Computed values

tungstenite (tungsten(IV) sulfide) [P63/mmc, no. 194], pair made of C substituting for S and Mo substituting for W, 2H polytype, at the measured lattice, charge 0 by r2SCAN meta-GGA (remark: such values missed their lab check, which had only other elements) → initial-state chemical shift of the S 2p binding energy with respect to the defect-free host, averaged over 2 atoms located 3.9 Å from the center of the defect -0.08 eV, initial-state chemical shift of the W 4f binding energy with respect to the defect-free host, averaged over 2 atoms located 4.0 Å from the center of the defect 0.02 eV, initial-state chemical shift of the S 2p binding energy with respect to the defect-free host, averaged over 2 atoms located 4.1 Å from the center of the defect -0.03 eV